Computed values

M'-type lutetium orthotantalate by MACE-MPA-0 (machine-learned potential) (remark: doubtful: it relaxed to a cell whose proportions differ from the given one's by over 8%) → total-energy difference E − E_Pc -22.26 meV per atom
HfZrO4 (hafnium zirconate) (P21/c) by revPBE (remark: doubtful: it includes the strain energy of another functional's geometry) → total-energy difference E − E_Pc -12.02 meV per atom